Computed values

Compound; Symmetry; Case; Method; Remark; Electron affinity (EA) [eV]; experiment
(100) BaRuIrGe2 surface; I-4m2; 8.5 Å thick film; HSE06; -; 3.7; -
CoTeI; P21/m; two-dimensional crystal, 2L; SCAN; -; 4.2; -
MgHgI2; R-3m; (11-20) surface, 6.1 Å film; HSE06; -; 2.5; -
InSbSe; Cm; two-dimensional crystal, 1-layer; r2SCAN+D3(BJ); doubtful; 3.7; -
Cs2TlVF6; -; (110)-oriented film, thickness ~13 Å, Br replacing the outermost F atoms; r2SCAN; -; 4.6; -
(010) Cd3S2Se surface; Cc; 10.9 Å thick film; HSEsol; -; 4.3; -
Rb2Cd2SSe2; C2/m; (110) surface, 4.1 Å film; HSE06; -; 1.9; -
(100) MgZn5O6 surface; C2/m; 19.1 Å thick film; r2SCAN; -; 3.5; -
aluminum(III) oxide (Al2O3); Cmc21; (100) slab, 14.6 Å thick film; r2SCAN; -; 6.4; Al2O3 (amorphous): electron affinity = 3 eV
(11-20) BaAlSnH surface; P3m1; 4.6 Å thick film; r2SCAN+rVV10; -; 3.2; -
(001) Ca2WO5 surface; C2; 10.7 Å thick film; HSE06; -; 1.3; -
(010) Ag2SnSe3 surface; Cmc21; 11.0 Å thick film; LDA; -; 5.1; -
beta-tellurium(I) iodide; -; two-dimensional crystal, 1-layer; HISS; -; 4.7; -
(010) Sr2GaSbP surface; P21/m; 4.4 Å thick film; r2SCAN+SOC; -; 3.4; -
(100) Cd3Zn2S5 surface; Imm2; 4.0 Å thick film; HSE12s; -; 3.4; -
(010) Rb2Cd2OSe2 surface; C2/m; 4.3 Å thick film; HSE06; -; 1.2; -